First-principles data

[B3LYP] InGaTeSe in Ima2 (remark: doubtful: it includes the strain energy of another functional's geometry): enthalpy of mixing ΔH_mix from the I4/mcm end members InGaSe₂ and InGaTe₂ = 8.830 meV/atom